Calculated properties

| Compound | Case | Theory | Remark | Energy barrier from the adsorbed reactants to the transition state [eV] | E(TS) − E(separated reactants) [eV] | Reverse activation barrier [eV] |
|---|---|---|---|---|---|---|
| amorphous Si₂N₂O with surface concentrations [NH₂] = 1.7 nm⁻², [OH] = 3.4 nm⁻² and [NH] = 3.4 nm⁻² | etch step (*N)(*O)2Si(OH) + H2O(g) → (*N)(*O)Si(OH)2 + *OH (H2O breaking the Si-O back bond), Si site with initial Si-O bond lengths of 1.62, 1.63 and 1.63 Å and Si-N of 1.71 Å, cleavage of the 1.63 Å bond, 1.18 nm² surface cell | rev-vdW-DF2//r²SCAN+rVV10 | r2SCAN+rVV10 missed its lab check on barriers; a higher saddle may lie on the way; its edge-sharing tetrahedra may be unusually reactive; one patch of a glass that a learned potential made; one site of one small amorphous model; the surface is metastable, as it has a lower form | 1.64 | 0.70 | 0.33 |